Calculated properties

Within DFT-PBEsol, hcp Zn (remark: doubtful) is found to have an electrical resistivity at 300 K of 5.4 uOhm cm. Experiment gives Zn (P63/mmc) a resistivity of 5.9 μΩ cm (cph).
hcp Li (P63/mmc) was studied in DFT (r2SCAN), where its electrical resistivity at 300 K equals 9.1 uOhm cm. Experiment gives Li (Im-3m) a resistivity of 8.47 μΩ cm (273 K).
rock-salt YS (Fm-3m) was studied in DFT (r2SCAN), where its electrical resistivity at 300 K equals 25.8 uOhm cm.
Within DFT-PBEsol, cubic RuTi (Pm3̄m) (in the unit cell of HfRu) is found to have an electrical resistivity at 300 K of 10.1 uOhm cm.